DFT results

| Crystal | Space group | System | Method | Remark | Result |
|---|---|---|---|---|---|
| amorphous phase of In-Ga-Zn-O with 1:3:6 cation stoichiometry | - | Zn atom (bonded to 4 O; 2.66 Å from the defect) at an O vacancy holding two H (charge +2; as one H on metal and a hydroxyl; the missing O was bonded to 3 In and 1 Zn; nearest metals In at 2.2 Å, In at 2.4 Å, Zn at 2.5 Å, In at 3.1 Å and In at 3.2 Å) | DFT-r2SCAN | such values missed their lab check; a learned potential made the glass | zinc-67 quadrupolar coupling C_Q -13.5 MHz; asymmetry parameter η of the electric field gradient tensor 0.46 |
| wurtzite (B4) ZnO with a bare (101̄0) surface | - | B atom (in BCl2; bonded to 2 Cl, and to O of the surface) of reacted BCl3 (split into BCl2 (on O and Zn) and Cl (on Zn)), adsorption density 0.75 nm⁻² | HSE06 ΔSCF on r2SCAN+rVV10 geometries | not checked against measurements; other products may be lower; less sure, as electrons probably drifted into a level that the hole pulls down | boron 1s core-electron binding energy shift (ΔCEBE) from B bonded to 3 Cl in gaseous BCl₃ -1.36 eV |
| HCN(ads) on θ-CuAl₂(001) (Al-term., 8.2 N/nm² preadsorbed) | - | A = 1.46 nm² | r2SCAN+rVV10//rev-vdW-DF2 | the same calculation in rev-vdW-DF2 missed its lab check on clean surfaces; the surface itself rearranges; the layer rearranges into a higher form than its reference, and a lower one may exist; the layer has a lower arrangement that the search missed; the search may have missed a lower arrangement of the layer; may include a further rebuilding of the surface | adsorption energy E_ads (negative = bound) -2.67 eV; adsorption energy relative to that on the clean surface (positive = destabilized) -0.95 eV |
| quartz (silica) | P3₂21, No. 154 | S_O-S_O complex, ground-state configuration in each charge state | DFT-HSE06 | the supercell may bias an open shell's anisotropy; depends on the cell's size; not checked against measurements | Fermi level above EV at which the stable charge state changes between +2 and +1, for a hydrostatic volume change of -1.5% 1.562 eV; Fermi level above EV at which the stable charge state changes between +2 and +1, for a hydrostatic volume change of +1.5% 1.474 eV; (+2/+1) charge transition level above the VBM at -2% biaxial strain in the (001) plane 1.549 eV; (+2/+1) charge transition level above the VBM at +2% biaxial strain in the (001) plane 1.461 eV; defect level E(+2/+1) − Ev in the most stable orientation, uniaxially stressed along [100] to -1% strain 1.528 eV; defect level E(+2/+1) − Ev in the most stable orientation, uniaxially stressed along [100] to +1% strain 1.497 eV |
| indium gallium oxide (amorphous, 3 In per 1 Ga) | - | In atom (bonded to 5 O; to 6 O without the defect; 3.01 Å from the defect) at interstitial H (charge -1; as H on metal; nearest metals In at 1.7 Å, In at 2.0 Å, In at 3.0 Å, In at 3.3 Å and In at 3.4 Å) | DFT-r2SCAN | such values missed their lab check, which had only other elements; a learned potential made the glass; usually not the lowest form at this charge | ¹¹⁵In NMR quadrupolar coupling parameter C_Q -213 MHz; asymmetry parameter η of the electric field gradient tensor 0.85 |
| cleavage of Si(NH₂)₃-SiH₃ at its Si-Si bond by the OH⁻ anion in water, as a cluster model for silicon-rich nitride | - | 3 added explicit waters, c(etchant) = 1 mol/L, along the associative path | ωB97M-V/SMD//B3LYP-D4 | this method missed its lab check; the change with temperature is unreliable | free energy of activation ΔG_act (80 °C, max. rise from reactants or any prior minimum) 69.7 kJ mol⁻¹; base-10 logarithm of the per-bond Eyring rate in s⁻¹ at 80 °C and an etchant concentration of 1 mol L⁻¹ 2.6 |
| near-interface indium dangling bond (backed by two phosphorus atoms and one oxygen atom) in a stack of HfO₂ on indium-terminated InP(001) | - | 0.9 Å into the InP from interface 2, the lower cation-terminated (001) face of InP against HfO2, total charge 0, reaction: In-H → bare In + H in a nearby bond | DFT-r2SCAN | one path at one site in one model; the bonds that change differ from those named; not checked against measurements | ETS − EIS 1.75 eV |
| the aqueous cleavage of the Cd-Se bond of Cd(OH)(H2O)2-SeH (a cluster model of CdSe) by H3PO4 | - | 3 further explicit waters, etchant at 1 mol/L, direct path with no adduct | ωB97M-V/SMD//B3LYP-D4 | this method missed its lab check; the change with temperature is unreliable; the metal has fewer neighbors than in many solids, so may react far more easily than its film; the metal may hold too few waters; ωB97M-V's barriers on metals are below measured ones | largest free energy barrier at 80 °C measured from the reactants or any preceding on- or off-pathway minimum 42.3 kJ mol⁻¹; base-10 logarithm of the per-bond Eyring rate in s⁻¹ at 80 °C and an etchant concentration of 1 mol L⁻¹ 6.6; largest free energy barrier at 160 °C measured from the reactants or any preceding on- or off-pathway minimum 40.6 kJ mol⁻¹; base-10 logarithm of the per-bond Eyring rate in s⁻¹ at 160 °C and an etchant concentration of 1 mol L⁻¹ 8.1 |
| a-In-Sn-O (In:Sn = 9:1) containing an H_i defect | - | q = -1, H attached to an O that binds In at 2.24 Å, 2.27 Å and 2.37 Å, with the second-nearest O 1.9 Å from H | DFT-r2SCAN | a learned potential made the glass; this method's wavenumbers just missed their lab check | harmonic ν(O-H) 3312 cm^-1; O–H bond length 0.988 Å; net Bader charge of H 0.61 e |
| gallium zinc oxide (amorphous, 2 Ga per 1 Zn) | - | O atom (bonded to 3 Ga; 2.93 Å from the defect) at an O vacancy (charge 0; the missing O was bonded to 3 Ga; nearest metals Ga at 1.4 Å, Ga at 1.5 Å, Ga at 2.8 Å, Ga at 3.4 Å and Ga at 3.6 Å) | DFT-r2SCAN | such values missed their lab check; a learned potential made the glass; includes a lasting rearrangement of the glass | C_Q(¹⁷O) 5.59 MHz; asymmetry parameter η of the electric field gradient tensor 0.78 |
| TiO₂(001) (anatase, hydroxylated, terminal OH at 4.7 nm⁻²) | - | surface Ti atom (bonded to 6 O; 1.5 Å below the adsorbate-free surface's top heavy atom) beside the adsorbed product of the step O-Ti(OMe)3* + H2O → O-Ti(OH)(OMe)2* + MeOH (earlier: Ti(OMe)4 monomer binds at O-H and loses OMe as MeOH), adsorption density 0.78 nm⁻² | r2SCAN ΔSCF on r2SCAN+rVV10 geometries | its lab check passed, but had no case like this; the real surface's full reconstruction is left out; the product may have lower forms; less sure for a transition metal in a compound | Ti 2p3/2 relative binding energy (substrate line set to zero) 0.02 eV; ΔBE_initial(Ti 2p3/2) vs. substrate peak -0.16 eV; final-state contribution to the Ti 2p3/2 core-level shift relative to the substrate peak 0.18 eV |
| 4H-silicon carbide | P6₃mc, No. 186 | S_C-S_C complex, 4H polytype, charge +1, spin 1/2, on the hexagonal site of C and the quasi-cubic site of C, about Cs symmetry, nucleus: C with 4 Si at 1.88 to 1.89 Å, 3.56 Å from the atom with the most spin, mean of 2 alike | DD-PBE0 on HSE06 geometries | - | isotropic HFCC for ¹³C 27.5 MHz; axial component b of the carbon-13 hyperfine tensor (A∥ = a + 2b) 0.23 MHz; integrated spin magnetization in the atom's Voronoi volume 0.005 electrons |
| MFM capacitor at V = 0 (film: Pca21 Hf₀.₅Zr₀.₅O₂ (001), both electrodes: TaN (111) with Ta termination) | - | monodomain ordered-alloy film 8 cation layers thick, rock-salt TaN strained into registry with it, atomically sharp interfaces, cubic fluorite taken as zero polarization, N added to the top interface at 1/2 per outermost cation, P_down state (away from the top electrode) | r2SCAN+rVV10 | not checked against measurements; an electrode reconstructed; an electrode reconstructed in the reference capacitor; includes any change in the interface's reconstruction | nitridation energy of the stoichiometric interface (relative to N₂ at 0 K, uncorrected) -4.17 eV per N added |
| protonolysis reaction SiH(CH₃)₃(g) + CH₃SH(g) → Si(CH₃)₃(SCH₃)(g) + H₂(g) | - | - | r2SCAN-D4//ωB97X-D3(BJ) | - | heat of reaction ΔH at 298 K -58.4 kJ mol⁻¹ |
| β-silicon nitride | - | Pᵢ center, q = +2, S = 1/2, no electron-phonon scattering, defect density 1e20 cm⁻³, orientational average | r2SCAN + T-matrix and Boltzmann transport | this method missed its lab check on dopants that give free carriers; the defect's scattering is probably a little low; leaves out scattering by the defect's spin or reorientation; this method makes the pure crystal's conductivity far too high | phonon heat conductivity at a temperature of 200 K 147 W m-1 K-1; phonon heat conductivity at a temperature of 400 K 79.7 W m-1 K-1; phonon heat conductivity at a temperature of 600 K 55.6 W m-1 K-1 |
| initially bare Ru(0001), then modified (added S: 1.3 per nm²) | - | recoil ejection of S from the surface, kick along the outward normal to the S atom, which has 3 S-Ru bonds to the surface and is outermost, 0.76 nm² cell at 0 K, one trajectory after a recoil of 6.482 eV | r2SCAN molecular dynamics | - | restoring force on S at 8.76 fs 3.81 eV/Å; restoring force on S at 19.39 fs 3.82 eV/Å; restoring force on S at 33.94 fs 2.26 eV/Å; restoring force on S at 51.18 fs 1.14 eV/Å; restoring force on S at 80.8 fs 0.42 eV/Å |
| TiC (titanium carbide) | Fm3̄m, No. 225 | Rh dissolved, chemical-potential range limited by precipitation of the pure elements or by vacancies forming spontaneously, without other compounds as competing phases | PBEsol on r2SCAN geometries | the same calculation in r2SCAN missed its lab check | equilibrium Ea for C-vacancy-assisted diffusion from the ground-state site, Ti-rich 3.93 eV; equilibrium activation energy for diffusion by the C vacancy mechanism, relative to its most stable site (C-rich limit) 5.94 eV |
| wurtzite GaN | P63mc | Ca on Ga's site next to Sn on Ga's site, charge +1, spin 1/2, about C1 symmetry, nucleus: N with 4 Ga at 1.92 to 1.96 Å, 2.87 Å from the atom with the most spin | DFT-HSE06 | - | site-projected net spin of p character (PAW sphere) 0.045 electrons |
| zinc-blende SiGe | F-43m | Cd on Si's site, an ordered alloy, charge -1, spin 1/2, about Cs symmetry, nucleus: Ge with 3 Si at 2.37 to 2.38 Å and 1 Cd at 2.63 Å, with the most spin | DFT-HSE06 | sensitive to the k-mesh; the isotropic part lacks core polarization | isotropic component of the germanium-73 hyperfine tensor -35.6 MHz; uniaxial part (A∥ − A_iso)/2 of the Ge-73 hyperfine tensor -17.2 MHz |
| SiHCl2 adsorbed on Ni/Si-terminated NiSi(111) precovered with 7.8 Ni per nm² | - | 1.16 nm² cell | RPBE//rev-vdW-DF2 | the same calculation in rev-vdW-DF2 missed its lab check on clean surfaces; an adsorbed state may be short-lived | formation energy E_f with respect to gaseous HCl, SiH₄ and H₂ -2.47 eV; adsorption energy relative to that on the clean surface (positive = destabilized) -0.58 eV |
| HfSiO₄ (hafnium silicate) | I4₁/amd, No. 141 | Ti_Hf-V_Si complex, charge -3, spin 1/2, about Cs symmetry, nucleus: O with 2 Hf at 2.05 to 2.12 Å and 1 O at 2.21 Å, with the most spin | DFT-HSE06 | - | Fermi contact hyperfine coupling a_iso of ¹⁷O -65.1 MHz; anisotropic ¹⁷O hyperfine coupling constant b (A∥ = a + 2b) -131 MHz; ¹⁷O quadrupole coupling constant -14.7 MHz; ηQ 0.27; integrated spin magnetization in the atom's Voronoi volume 0.868 electrons; PAW-sphere s spin population of the atom 0.015 electrons |
| ferroelectric lithium niobate | R3c, No. 161 | Re_Nb center | DFT-r2SCAN | - | net atomic charge of Re from Bader analysis, defect charge state +2 3.15 e; net atomic charge of Re from Bader analysis, defect charge state +1 2.90 e; net atomic charge of Re from Bader analysis, defect charge state 0 2.65 e; net atomic charge of Re from Bader analysis, defect charge state -1 2.38 e |
| ZrN | Fm-3m | under a constant hydrostatic pressure of 8 GPa, in tension along [100], other stresses relaxed, stress and strain counted from the hydrostatic state | DFT-r2SCAN | - | transverse strain along [010] at 1% tensile strain -0.2 %; transverse strain along [010] at 2.5% tensile strain -0.4 %; transverse strain along [010] at 5% tensile strain -0.8 %; transverse strain along [010] at 7.5% tensile strain -1.1 % |
| monoclinic gallium oxide | - | Al_Ga-Mg_Ga complex, charge +1, spin 1, on the Ga site with 6 O at a mean 2.00 Å and the Ga site with 6 O at a mean 2.00 Å, about C1 symmetry, nucleus: O with 1 Ga at 1.93 Å, 1 Al at 2.00 Å and 1 Mg at 2.16 Å, 3.23 Å from the atom with the most spin | r2SCAN on HSE06 geometries | - | ¹⁷O quadrupole coupling constant -11.1 MHz; integrated spin magnetization in the atom's Voronoi volume 0.725 electrons |